Crystal & Symmetry & Functional & rms electron speed at EF [×10⁶ m/s] & N(EF) for both spins [per eV per atom] & λep & Electron–phonon transport coupling constant λtr & Phonon energy at which the cumulative transport electron-phonon coupling reaches half its total [meV] & Energy below which phonons contribute half of the electrical resistivity at 77 K [meV] \\
\hline
Mg2In & P-62m & r2SCAN & 0.99 & 0.33 & 0.41 & 0.42 & 8.6 & 7.5 \\